DFT results

O vacancy with 2 N in place of 2 O beside it near the interface of Al2O3 on GaN(0001), amorphous Al2O3 on GaN(0001) (Ga face), interface no. 1, 0.8 Å from the interface into the Al2O3 | hybrid DFT (HSE06) (remark: one site in one model; one charge is only metastable; the defect moves or rebonds away from this site; includes a wider rearrangement of the stack; its depth differs with its charge; this method missed its lab check) | (0/-1) charge transition level above the VBM of GaN: 5.43 eV
near-interface H interstitial at Al2SiO5 on GaN(0001), Ga-polar (0001) GaN/Al2SiO5 interface #1, site 3.9 Å into GaN, 1-fold coordinated to N at q = +1, 3-fold to Ga at q = -1 | TASK (remark: one site in one model; a metastable level in HSE06; the H stays a proton, with its electrons on the stack's own atoms; its depth differs with its charge; the same calculation in HSE06 missed its lab check) | (0/-1) charge transition level above the VBM of GaN: 1.56 eV